DFT results

Within HSE06, the point defect P(Si) in Si2N2O in Cmc21, No. 36 (charge -2, spin 1/2, about C1 symmetry, nucleus: N with 2 Si at 1.63 Å, 2.68 Å from the atom with the most spin) (remark: this charge is never the stable one) is found to have a ¹⁴N principal hyperfine coupling constant (smallest in magnitude) of 22.3 MHz, an intermediate-magnitude principal value of the ¹⁴N hyperfine tensor of 22.4 MHz, a ¹⁴N hyperfine A-tensor eigenvalue with the largest absolute value of 33.9 MHz and a core spin-polarisation contribution to the ¹⁴N Fermi contact term of -3.33 MHz. Within HSE06, the point defect As(N) in β-Si3N4 (charge -1, spin 1/2, on the N site with 3 Si at a mean 1.74 Å, about C1 symmetry, nucleus: N with 3 Si at 1.70 to 1.77 Å, 1.77 Å from the atom with the most spin) (remark: this charge is never the stable one) is found to have a ¹⁴N principal hyperfine coupling constant (smallest in magnitude) of 47.3 MHz, an intermediate-magnitude principal value of the ¹⁴N hyperfine tensor of 47.6 MHz, a ¹⁴N hyperfine A-tensor eigenvalue with the largest absolute value of 52.7 MHz and a core spin-polarisation contribution to the ¹⁴N Fermi contact term of -0.53 MHz. The point defect Fe(i) in wurtzite GaN (charge +3, spin 5/2, about C3v symmetry, nucleus: N with 1 Fe at 1.94 Å and 4 Ga at 2.05 to 2.15 Å, 1.94 Å from the atom with the most spin, mean of 3 alike) was studied in HSE06, where its ¹⁴N principal hyperfine coupling constant (smallest in magnitude) equals 4.93 MHz, its intermediate-magnitude principal value of the ¹⁴N hyperfine tensor equals 5.50 MHz, its ¹⁴N hyperfine A-tensor eigenvalue with the largest absolute value equals 5.94 MHz and its core spin-polarisation contribution to the ¹⁴N Fermi contact term equals -2.52 MHz. Within HSE06, the O(N)–V(Al) complex in wurtzite AlN (charge +1, spin 3/2, about Cs symmetry, nucleus: N with 3 Al at 1.88 to 1.90 Å, with the most spin, mean of 3 alike) (remark: a state with opposed spins is lower; the ground state is unsure) is found to have a ¹⁴N principal hyperfine coupling constant (smallest in magnitude) of -3.98 MHz, an intermediate-magnitude principal value of the ¹⁴N hyperfine tensor of -4.06 MHz, a ¹⁴N hyperfine A-tensor eigenvalue with the largest absolute value of 33.9 MHz and a core spin-polarisation contribution to the ¹⁴N Fermi contact term of -12.5 MHz. The V(B)–H(i) complex in h-BN in P63/mmc, No. 194 (at the measured lattice, charge -1, spin 1/2, about C2v symmetry, nucleus: N with 2 B at 1.39 to 1.41 Å, with the most spin, mean of 2 alike) was studied in HSE06, where its ¹⁴N principal hyperfine coupling constant (smallest in magnitude) equals 58.6 MHz, its intermediate-magnitude principal value of the ¹⁴N hyperfine tensor equals 61.4 MHz, its ¹⁴N hyperfine A-tensor eigenvalue with the largest absolute value equals 126 MHz and its core spin-polarisation contribution to the ¹⁴N Fermi contact term equals -21.8 MHz.